Ru(0001), with a quarter layer of O in hcp hollows (2×2), W atom (bonded to 6 C, and to 3 Ru of the surface) of intact adsorbed W(CO)6, coverage 0.99 per nm² by r²SCAN ΔSCF on r²SCAN+rVV10 geometries (remark: its lab check passed, but had no case like this; its calibration, in a metal, may not carry over; at best metastable, as a reacted form is lower; less sure for a transition metal in a compound) => core-level W 4f7/2 binding energy (from the Fermi level, calibrated to one measured line) 31.35 eV
Si–O bond cleavage in the low-k organosilicate cluster model Si(OSiH3)2(CH3)–OSiH3 by HF with H3PO4 in aqueous solution, 3 additional explicit water molecules, 1 M preassociated etchant, associative pathway by LC-ωPBE-D3(BJ)/SMD//B3LYP-D4 (remark: this method missed its lab check; in ωB97M-V/SMD it lies below a neighboring minimum, so is no barrier from that side) => Gibbs energy of the second transition state relative to the separated reactants (2 H transfers, 25 °C) 61.3 kJ/mol
amorphous InGaZnO4 quenched at 3 K/ps, Zn atom (bonded to 4 O at 1.89 to 2.19 Å), pristine, quenched model 3 by LAK on r²SCAN geometries (remark: such values missed their lab check; a learned potential made the glass) => quadrupole coupling C_Q of ⁶⁷Zn 29.5 MHz
a-HfO2 with an OH site density of 6.7 sites/nm², reaction [C4H9N]H* + Hf(NMe2)4 → [C4H9N]Hf(NMe2)3* + HNMe2 (Hf(NMe2)4 = tetrakis(dimethylamido)hafnium) at a full inhibitor layer of butylamine (bound by BuNH2 + OH* → C4H10N* + H2O; 4.2 per nm²), 1.19 nm² supercell by r²SCAN+rVV10 (remark: one patch of a glass that a learned potential made) => reacting H-N distance at the transition state (shorter of two) 1.29 Å, reacting H-N distance at the transition state (longer of two) 1.40 Å, reacting Hf-N distance at the transition state (shorter of two) 2.25 Å, reacting Hf-N distance at the transition state (longer of two) 2.59 Å
polar orthorhombic (Pca21) Hf0.5Zr0.5O2 with Sc on 6.25% of the cation sites and compensating vacancies on 1.56% of the O sites, (001) film at -2% biaxial strain, one quasi-random Hf15Zr15Sc2O63 cell by DFT (PBEsol) (remark: not checked against measurements) => calculated band gap (counting any defect levels) 3.48 eV
SiFI3 adsorbed on Si-terminated C49-TiSi2(021) (axes a < c < b) by detailed balance with unit sticking on rev-vdW-DF2 (remark: this method missed its lab check on binding energies; some starts fell apart, so it may be short-lived) => log10 of the desorption rate constant in s⁻¹ (200 °C) 11.9, log10 of the desorption rate constant in s⁻¹ (300 °C) 12.8, log10 of the desorption rate constant in s⁻¹ (400 °C) 13.3
AB-type thermal ALD process for TaSi2 on Si-terminated TaSi2(10-12) (A = TaCp(CO)4, B = Si2H6), doses: 10 Pa for 2 s then 100 Pa for 10 s, with 5 s purges by a mean-field microkinetic model on RPBE//rev-vdW-DF2 (worse than guessing on published processes) (remark: this model missed its lab check; the model has no sink for the precursor's carbon, so any that stays limits growth; saturation is unsure, as dense layers rebuild the surface; no growth of TaSi2; that may be false, as this functional puts deposition too far uphill) => net Si growth per cycle (400 °C) 0.00 atoms/nm², net Ta growth per cycle (400 °C) 0.00 atoms/nm²
amorphous oxide of In and Zn in the atomic ratio 5:1, O atom (bonded to 3 In; 1.72 Å from the defect) at interstitial H (charge +1; as a hydroxyl; nearest metals In at 2.5 Å, In at 2.7 Å, In at 2.8 Å, In at 2.8 Å and In at 2.9 Å) by r2SCAN meta-GGA (remark: such values missed their lab check; a learned potential made the glass; the sign means little, as η is near 1) => quadrupole coupling C_Q of ¹⁷O 3.64 MHz, field-gradient asymmetry η 1
Sn in place of one Ni atom 2.0 Å below the ferromagnetic Ni(111) surface by BEEF-vdW on rescaled rev-vdW-DF2 geometries (remark: the same calculation in rev-vdW-DF2 missed its lab check on pure metals) => substitution energy (Sn taken from solid α-Sn, Ni returned to ferromagnetic solid Ni) -0.03 eV, segregation energy (from the like site 4.0 Å deep, negative if this site is favored) -0.03 eV
the transition state of the gas-phase protolysis MoF6 + HN(CH3)2 → Mo(N(CH3)2)F5 + HF, singlet path by ωB97X-D3(BJ) => Mo-F distance (breaking bond) 2.50 Å, Mo-F Mayer bond order (breaking bond) 0.35, H-N distance (breaking bond) 1.46 Å, H-N Mayer bond order (breaking bond) 0.21, Mo-N distance (forming bond) 2.08 Å, Mo-N Mayer bond order (forming bond) 0.93
reactant complex of the gas-phase oxygen transfer MoI4 + N2O → MoOI4 + N2, S = 1 by ωB97X-D3(BJ) => N-O distance (bond that the reaction breaks) 1.18 Å, N-O Mayer bond order (bond that the reaction breaks) 1.66, Mo-O distance (bond that the reaction forms) 3.47 Å, Mo-O Mayer bond order (bond that the reaction forms) 0.03
amorphous In-Ga-Zn-O (In:Ga:Zn = 2:1:2), Ga atom (bonded to 4 O; 3.35 Å from the defect) at an O vacancy holding one H (charge -1; as H on metal; the missing O was bonded to 3 In and 1 Ga; nearest metals Ga at 1.6 Å, In at 2.2 Å, In at 2.4 Å, In at 2.5 Å and Ga at 3.4 Å) by r2SCAN meta-GGA (remark: such values missed their lab check; a learned potential made the glass; it may ionize in a larger cell; metals trap two of the electrons, and in HSE06 such forms are almost never as stable as charge +1; includes a lasting rearrangement of the glass) => quadrupole coupling C_Q of ⁷¹Ga 21.1 MHz, field-gradient asymmetry η 0.78
Pca2₁ HfO2 with 6.25% Sr on cation sites, compensated by vacancies on 3.12% of O sites, (111) film, +2% epitaxial strain, one Hf30Sr2O62 SQS supercell by r²SCAN+rVV10 (remark: the polar phase is strongly distorted) => volume per cation site 34.14 Å³, mean polar displacement of the anions from their fluorite sites 0.206 Å, mean in-plane stress (positive if tensile) 3.4 GPa
amorphous Al2O3 with 7.2 OH per nm², tetrakis(ethylmethylamido)hafnium adsorbed, 2.22 nm² cell by HSE06-D3(BJ)//r²SCAN+rVV10 (remark: not checked against measurements; includes a surface proton's move; one patch of a glass that a learned potential made; the slab has a lower form) => molecular adsorption energy (negative if bound) -1.66 eV
amorphous Si2N2O with 1.7 NH2, 3.4 OH and 3.4 NH per nm², surface O atom (bonded to H and Si; 1.0 Å below the surface's top heavy atom; one of 3 alike) by r²SCAN on r²SCAN+rVV10 geometries (remark: one small patch, and a learned potential made the glass; the surface is metastable, as it has a lower form) => Bader charge of O (ground state) -1.46 e, Bader charge of O (with the core hole, counting its charge) -1.02 e, range of the initial-state O 1s shifts over the like atoms (highest less lowest) 0.25 eV
Ta in place of one Al atom 4.4 Å below the Al/Ir-terminated IrAl(110) surface by BEEF-vdW on rescaled rev-vdW-DF2 geometries (remark: the same calculation in rev-vdW-DF2 missed its lab check on pure metals) => substitution energy (Ta taken from solid Ta, Al returned to solid Al) 1.33 eV
bare Ru(0001) versus methylated amorphous SiO2 (a model of SiOCH), with 2.8 Si-CH3 and 1.4 OH per nm², initial uptake of tricarbonyl(2,3-dimethylbutadiene)ruthenium after the inhibitor trimethoxy(propyl)silane (100 Pa; a full layer wherever it stays), precursor at 10 Pa by transition-state theory on optB88-vdW//r²SCAN+rVV10 (no better than guessing on published processes) (remark: r2SCAN+rVV10 missed its lab check on sticking probabilities; first steps on ideal surfaces, not a film's selectivity; one patch of a glass that a learned potential made; the slab may have a lower form; this approach missed its lab check on selectivity; uptake on Ru(0001) may be too high; uptake on SiOCH may be too low) => log10 of the uptake rate on Ru(0001) over that on SiOCH (150 °C) -7.4
α-GeTe, nitrogen substitutional on tellurium (N_Te) by HSE06 hybrid DFT => distance from the N atom to its nearest neighbour, Ge (charge -1) 1.92 Å, displacement of the N atom from the lattice site (charge -1) 0.84 Å
GaN in P63mc, P replacing N at an edge-type threading dislocation with an a-type Burgers vector, Burgers vector 1/3⟨11-20⟩, line along [0001], glide plane (1-100), core structure: 5/7 ring, one defect per 10.4 Å of line by HSE06 on r²SCAN geometries (remark: not checked against measurements) => most stable charge state (at the core, Fermi level 51% of the way up the gap) 1 e, most stable charge state (in the bulk, Fermi level 51% of the way up the gap) 0.00 e, transition level above the bulk valence band (+1/0, at the core) 1.79 eV, transition level above the bulk valence band (+1/0, in the bulk) 0.04 eV
isolated system of one neutral yttrium atom and one neutral iridium atom, lowest state found, a positive value means Ir is the positive end of the dipole by scalar-relativistic r²SCAN => dipole moment (0.35 Å apart) -1.75 D, dipole moment (0.4 Å apart) -3.26 D, dipole moment (0.45 Å apart) -3.05 D, dipole moment (0.5 Å apart) -1.20 D, dipole moment (0.6 Å apart) -3.16 D, dipole moment (0.7 Å apart) -4.93 D
β-Si3N4(0001) surface with 6.0 NH2 and 6.0 NH groups per nm², N atom (in C4H11NSi; bonded to 2 C and Si) of the adsorbed product of the step N-SiH2(NEt2)* + H → N-SiH2(NEtCHMe)* + H2 (earlier: SiH2(NEt2)2 binds at N-H and loses NEt2 as HNEt2), surface concentration Γ = 0.67 nm⁻² by HSE06 ΔSCF on r²SCAN+rVV10 geometries (remark: not checked against measurements; the product may have lower forms) => core-level N 1s binding-energy shift (relative to N bonded to 2 C and Si in gaseous SiH2(NEt2)2) -0.60 eV
Nb5Ge3B in P63/mcm, r2SCAN-relaxed structure by r²SCAN with spin–orbit coupling + Boltzmann transport with a constant mean free path (remark: not checked against measurements) => transverse orbital magnetoresistance Δρ/ρ (averaged over three axes, with field times mean free path at 100 T nm) 4.1 %, transverse orbital magnetoresistance Δρ/ρ (averaged over three axes, with field times mean free path at 1000 T nm) 86 %, longitudinal orbital magnetoresistance Δρ/ρ (averaged over three axes, with field times mean free path at 100 T nm) 1.7 %, longitudinal orbital magnetoresistance Δρ/ρ (averaged over three axes, with field times mean free path at 1000 T nm) 24 %
bare Ir(111), reaction TiCl3* → TiCl2* + Cl* (further dissociation; following TiCl4 → TiCl3* + Cl*; the grafted Ti is bonded to three Ir of the surface), 1.02 nm² cell by rev-vdW-DF2//r²SCAN+rVV10 (remark: not checked against measurements) => activation barrier 0.42 eV, reverse barrier 0.16 eV
clean (111) surface of copper, SiH2I2 adsorbed on a full inhibitor layer of aniline (bound by aniline → C6H6N* + ½ H2; 5.4 per nm²), 1.48 nm² supercell by optB88-vdW//r²SCAN+rVV10 (remark: not checked against measurements) => molecular adsorption energy (negative if bound) -0.44 eV
homogeneous gas-phase protolytic reaction between MoO2F2 and CH3OH producing MoO2(CH3O)F and HF by r²SCAN-D4//ωB97X-D3(BJ) (remark: the same calculation in ωB97M-V missed its lab check on activation energies; the saddle lies below the separated products) => activation enthalpy at 298 K (from separated reactants, singlet path) -2.4 kJ/mol
CaAu5 in F-43m, r2SCAN-relaxed structure by PBEsol + Boltzmann transport with a constant mean free path (remark: the same calculation in r2SCAN missed its lab check) => apparent carrier density from the size of the mean Hall coefficient at 295 K 4.76 ×10²² cm⁻³, Hall mobility at 295 K per nm of mean free path 0.659 cm²/(V s)
gas-phase reaction SbMe2(tBu) → SbMe2 + tBu by a collision-limit estimate on ωB97M-V//PBE0-D3(BJ) (remark: not checked against measurements) => log10 of an upper bound on the high-pressure rate constant in s⁻¹ (200 °C) -3.4, log10 of an upper bound on the high-pressure rate constant in s⁻¹ (300 °C) 0.7, log10 of an upper bound on the high-pressure rate constant in s⁻¹ (400 °C) 3.5
amorphous In-Ga-Zn-O (In:Ga:Zn = 3:1:2), O atom (bonded to 4 In at 2.13 to 2.39 Å), pristine, quenched model 1 by LAK on r²SCAN geometries (remark: such values missed their lab check; a learned potential made the glass) => quadrupole coupling C_Q of ¹⁷O -2.01 MHz
gaseous Sr(C5Me5)2, name: bis(pentamethylcyclopentadienyl)strontium by PBE0-D3(BJ)//ωB97X-D3(BJ) (remark: not checked against measurements; more diffuse functions might bind the anion more) => adiabatic electron affinity 0.30 eV, anion vertical detachment energy 0.37 eV
polar dissociation of an isolated AlHF2 molecule to AlHF⁺ and F⁻ by electron impact by B2GP-PLYP-D3(BJ)//ωB97X-D3(BJ) (remark: not checked against measurements) => thermochemical threshold energy at 0 K 11.10 eV
otherwise clean Si(001)-(2×1) with one subsurface As atom directly below the reaction site, reaction H* + H* → H2(g) (recombinative desorption) at neighbouring atoms of two dimers in one row (Si-H and Si-H), 2.36 nm² surface cell by r²SCAN+rVV10 (remark: not checked against measurements; a bare dimer is flat rather than buckled in some state) => reaction energy (to the separated products) 2.04 eV, reaction energy (to the adsorbed products, before desorption) 2.23 eV
thermal ALD of NiSi2 on Si-terminated NiSi2(111) from Ni(iPr-dad)2, then Si3H8, doses: 10 Pa for 2 s then 100 Pa for 10 s, with 5 s purges, iPr-dad: 1,4-diisopropyl-1,4-diazabutadiene by a mean-field microkinetic model on rev-vdW-DF2 (worse than guessing on published processes) (remark: this model missed its lab check; growth from the precursor alone may be false; the model has no sink for the precursor's carbon, so any that stays limits growth; no growth of NiSi2, with solid C favoured; that may be false, as this functional puts deposition too far uphill) => net Ni growth per cycle (300 °C) 0.013 atoms/nm², net Si growth per cycle (300 °C) 0.027 atoms/nm²